With HSE06, we obtain for MgPd2Ga in Fm-3m a calculated E_g of 0.0 eV.
With PBEsol, we obtain for AuNiPd2 in P3m1 a calculated E_g of 0.0 eV.
Calculations on H8NC3Cl in P2_1/c with PBEsol yield a calculated E_g of 5.6 eV.
Calculations on TaSe5 in Cmcm (under 4.5 GPa) with HSE06+D3(BJ) yield a calculated E_g of 0.0 eV.
With HSE06, we obtain for Au2Zn3Ga3 in R32 a calculated E_g of 0.0 eV.
Calculations on anti-Ruddlesden–Popper Ca4As2O (ε_biax = -0.75% in the (100) plane) with HSE06 yield a calculated E_g of 1.9 eV.
With PBEsol+DMFT, we obtain for Cr2NiSn3 in Cmmm a calculated E_g of 0.0 eV.
With PBEsol, we obtain for Ga2SeS in P2/m (remark: doubtful) a calculated E_g of 1.3 eV.
Calculations on C26H8Br2F14N2O4 in P-1 with r²SCAN+D3(BJ) yield a calculated E_g of 1.9 eV.
Calculations on C3H5NTe2 in P-1 (under 2 GPa) with PBEsol0 yield a calculated E_g of 3.2 eV.
With LDA, we obtain for HfNiAl in P-62m (-3.6% uniaxial strain along [1-100]) a calculated E_g of 0.0 eV.
Calculations on Mg3Be3Se5Te in P3m1 with r2SCAN yield a calculated E_g of 2.5 eV.